Calculated properties

crystal; space group; functional; relative energy vs. the P3m1 ordering with 12% heteroatomic pairs [meV per atom]
WMoN2; P-6m2; PET-OMAD-S (machine-learned potential); 0.138